DFT results

Mn2VS4 (space group P-1), at 300 K
functional: r2SCAN meta-GGA
median mean free path (MFP) of heat-conducting phonons: 54 nm
median heat-carrier speed: 3.0 km/s
median phonon lifetime (heat-carrying modes): 16 ps